Simulation summary

[r²SCAN+rVV10] Ba2CuO2Cl (R-3m), (10-17) surface: surface energy σ = 0.6 J m⁻²
[r²SCAN] Sc2Au (#62), (101) face: surface energy σ = 1.5 J m⁻²
[r²SCAN+rVV10] SrIr2Si2 (I4/mmm), (001) surface: surface energy σ = 1.4 J m⁻²
[r²SCAN+rVV10] SrAlGeH (#156), (11-20) face: surface energy σ = 1.1 J m⁻²
[r²SCAN+rVV10] Y3Os8B6 (#69), (010) face: surface energy σ = 2.6 J m⁻²
[r²SCAN+rVV10] Os2B3 (#194), (10-11) face: surface energy σ = 3.4 J m⁻²
[r²SCAN+rVV10] LaRhGe2 (#63), (001) face: surface energy σ = 1.3 J m⁻²
[r²SCAN] ScAu4 (I4/m), (121) surface: surface energy σ = 1.2 J m⁻²
[r²SCAN+rVV10] LaOs2B2 (#70), (111) face: surface energy σ = 2.0 J m⁻²
[r²SCAN+rVV10] LiRhAl2 (Fm-3m), (110) surface: surface energy σ = 1.6 J m⁻²